First-principles data

C2/m β-Ga₂O₃ as a free-standing (100) film of 6 cation layers, indexed on a 12.2 × 3.0 × 5.8 Å cell, 2×1 cell, bare, doped with 2 Mg for Ga and 1 O vacancy per 35 Å² cell, dopants in the second cation layer by r²SCAN+rVV10 (remark: not checked against measurements) -> solution energy (taking up rock-salt MgO and giving off β-Ga2O3) 0.961 eV per Mg, change on doping in the vacuum-level step (face near the dopants minus far face) -0.45 eV
freestanding (001)-oriented Hf₀.₅Zr₀.₅O₂ thin film 6 cation layers thick, cut from the ferroelectric orthorhombic Pca2_1 phase, polar axis c, Hf and Zr in alternate planes, 1×2 cell, with 2 × (OH⁻ added on the positive face and H⁺ added on the negative face), doped with 1 Mg for Hf and 1 O vacancy per 53 Å² cell, dopants in the outermost cation layer at the polarization's positive face by r²SCAN+rVV10 (remark: not checked against measurements) -> solution energy (taking up rock-salt MgO and giving off monoclinic HfO2) 0.328 eV per Mg
free-standing α-Al₂O₃(01-12) slab (corundum, R-3c) with 8 cation layers, indexed on a 4.8 × 4.8 × 13.0 Å cell, 2×2 cell, bare, doped with 2 Mg for Al and 1 O vacancy per 97 Å² cell, dopants in the second cation layer by PBEsol on r²SCAN+rVV10 geometries (remark: not checked against measurements; includes a move of the O vacancy to the surface) -> solution energy (taking up rock-salt MgO and giving off corundum) 0.697 eV per Mg, change on doping in the vacuum-level step (face near the dopants minus far face) -0.18 eV
freestanding (100)-oriented ZrO₂ thin film 6 cation layers thick, cut from the ferroelectric orthorhombic Pca2_1 phase, polar axis c, 1×2 cell, bare, doped with 1 Mg for Zr and 1 O vacancy per 51 Å² cell, dopants in the middle layers by one-shot HSE06 on r²SCAN+rVV10 orbitals and geometries (remark: not checked against measurements; the doped film is only metastable; includes a rearrangement of a face) -> solution energy (taking up rock-salt MgO and giving off monoclinic ZrO2) 1.458 eV per Mg